{"formula": "amorphous InGaO_x (In/Ga = 1/5)", "case": "O atom (bonded to 3 Ga; to 4 Ga without the defect; 3.79 Å from the defect) at an O vacancy holding one H (charge +1; as H on metal; the missing O was bonded to 3 Ga; nearest metals Ga at 1.8 Å, Ga at 2.0 Å, Ga at 2.1 Å, Ga at 3.1 Å and Ga at 3.6 Å)", "xc": "HSE06 on r2SCAN geometries", "remark": "such values missed their lab check; a learned potential made the glass", "C_Q (e²qQ/h) of ¹⁷O [MHz]": 5.43}
{"formula": "zinc-blende-phase Zn0.67Mg0.33O alloyed with S on 4.17% of the anion sublattice", "case": "0 GPa, Zn32Mg16O46S2 quasirandom supercell, single configuration", "xc": "r2SCAN+rVV10", "effective CN of Zn": 3.9, "average bond distance of Zn to its bonded neighbors [Å]": 1.980, "effective CN of Mg": 4.0, "average bond distance of Mg to its bonded neighbors [Å]": 1.966, "effective CN of O": 4.0, "average bond distance of O to its bonded neighbors [Å]": 1.971}
{"formula": "AlN", "case": "yttrium–calcium complex (YAl–CaAl), charge +1, spin 1, about Cs symmetry, nucleus: Ca with 5 N at 2.19 to 2.69 Å, part of the defect, 2.21 Å from the atom with the most spin", "xc": "DD-PBE0 on HSE06 geometries", "remark": "the isotropic part lacks core polarization", "⁴³Ca Fermi contact coupling [MHz]": -22.7, "anisotropic ⁴³Ca hyperfine constant b (A∥ = a + 2b) [MHz]": -3.99}
{"formula": "the reaction Si3H8* → SiH3SiH2* + SiH3* on Si-terminated Mo3Si(110) precovered with 8.9 Si per nm²", "case": "1.35 nm² cell", "xc": "r2SCAN+rVV10//rev-vdW-DF2", "remark": "not checked against measurements", "energy change of the surface reaction, each species adsorbed on its own [eV]": -1.49}
{"formula": "unmodified cobalt (0001)", "case": "ordered monolayer of the thiol C12H26S (R-SH → RS* + ½ H2, R = dodecyl), molecular coverage 3.81 nm⁻², 1 per periodic cell", "xc": "rev-vdW-DF2", "number of gauche torsions along the tails, N_g [per cell]": 0, "average number of bonds formed with the substrate [per molecule]": 3, "mean bond length between adsorbate S and surface Co [Å]": 2.24}
{"formula": "a single Ta adatom at an A step (with a square microfacet) of Rh(111)", "xc": "PBEsol", "remark": "the same calculation in r2SCAN+rVV10 missed its lab check on metal adatoms; one such structure, met by chance", "adsorption energy referenced to the free atom, for the incorporated or reconstructed state [eV]": -10.193}
{"formula": "Cl abstraction from adsorbed SiCl2OC(CH3)(CHC(CH3)(O)), giving SiClOC(CH3)(CHC(CH3)(O))* + Cl*, on Co/Si-terminated CoSi2(110)", "xc": "RPBE//rev-vdW-DF2", "activation barrier relative to the adsorbed reactant [eV]": 0.25}
{"formula": "sinoite (N2OSi2)", "case": "boron–aluminum complex (BSi–AlSi), charge 0, spin 1, about C1 symmetry, nucleus: Al with 1 O at 1.70 Å and 3 N at 1.81 to 1.93 Å, part of the defect, 1.93 Å from the atom with the most spin", "xc": "PBEsol on HSE06 geometries", "²⁷Al nuclear quadrupole coupling constant (NQCC) [MHz]": 8.63, "net spin within the atom's Voronoi cell [electrons]": 0.001}
{"formula": "TiN(111), with a full layer of O in the places of the next N, and H on one O in three", "case": "C atom (in C12H35HfN4; bonded to 3 H and N; one of 4 alike) of reacted Hf(NEtMe)4 (turned into C12H35HfN4 (with H3 from the slab, on O)), coverage 0.62 per nm²", "xc": "PBEsol ΔSCF on r2SCAN+rVV10 geometries", "remark": "its lab check passed, but had no case like this; an idealized termination; other products may be lower; the hole is probably overscreened in this small cell", "binding energy of the C 1s photoemission line (zero at the Fermi level, calibrated using one measured line) [eV]": 286.87}
{"formula": "Mo", "sg": "Im-3m", "case": "ordered alloy with Os substituting for 1 of 16 Mo atoms, neutral Mo15Os supercell, space group Pm-3m, uniaxial tension along [100], transverse stresses relaxed", "xc": "r2SCAN", "volume change at 1% tensile strain [%]": 0.5, "volume change at 2.5% tensile strain [%]": 1.2, "volume change at 5% tensile strain [%]": 2.4, "volume change at 7.5% tensile strain [%]": 3.4, "volume change at 10% tensile strain [%]": 4.3, "volume change at 11.2% tensile strain [%]": 4.6}
{"formula": "unmodified tantalum (110)", "case": "ordered monolayer of the phosphonic acid C2H7O3P (R-PO(OH)2 → RPO3H* + ½ H2, R = ethyl), molecular coverage 3.72 nm⁻², 2 per periodic cell", "xc": "optB88-vdW on rev-vdW-DF2 geometries", "remark": "not checked against measurements; noisy by about 0.05 eV", "work function of the surface without the monolayer [eV]": 4.99}
{"formula": "dissociation of adsorbed HN(CH3)2 into adsorbed N(CH3)2 and H on the Si/Ti-terminated Ti5Si3(0001) surface", "xc": "rev-vdW-DF2", "remark": "this method missed its lab check; the program warned about an electronic state", "activation barrier relative to the adsorbed reactant [eV]": 0.74, "E_TS − E(gas-phase reactant) [eV]": -0.68}
{"formula": "elementary step ZrI4(ads) + AlI2(ads) → AlI3(ads) + ZrI3(ads) on Al-terminated D0_23 ZrAl3(110)", "xc": "harmonic transition-state theory on RPBE//rev-vdW-DF2", "remark": "only an estimate, as no saddle converged; further bonds break past the saddle", "log10(k_f/s⁻¹) at 200 °C, per site at unit coverages": 5.9, "log10(k_f/s⁻¹) at 300 °C, per site at unit coverages": 7.1, "log10(k_f/s⁻¹) at 400 °C, per site at unit coverages": 7.9, "log10 of the reverse reaction rate per site in s⁻¹ at unit coverages and 300 °C": 8.7}
{"formula": "AlH(CH3)2_ad on the NiAl(110) facet terminated by both Al and Ni and already bearing CH3 at a surface density of 7.5 nm⁻²", "case": "cell cross-section 0.94 nm^2", "xc": "rev-vdW-DF2", "remark": "this method missed its lab check on clean surfaces; the layer rearranges into a lower form than its reference; an adsorbed state may be short-lived", "chemisorption or physisorption energy (negative if bound) [eV]": -1.06, "adsorption energy relative to that on the clean surface (positive = destabilized) [eV]": 0.73}
{"formula": "a single B adatom on Pt(100)", "xc": "r2SCAN+rVV10", "remark": "this method missed its lab check on barriers; the saddle lies beneath the surface", "E_d (hopping, easiest direction) [eV]": 1.414}
{"formula": "monoclinic Ga2O3", "case": "vacancy–aluminum complex (VO–AlGa), 6 O around the Ga site (mean 2.00 Å) and 4 Ga around the O site (mean 2.01 Å), M = 0 μ_B for charge +2, 1 μ_B for charge +1, charge +1 in its metastable form", "xc": "DD-r2SCAN", "remark": "one charge is never the lowest (negative U); it has rearranged away from the named sites; the pair isn't bound at some charges", "double donor level (+2/+1) above E_v [eV]": 4.67, "double donor level (+2/+1) below E_c [eV]": 0.87}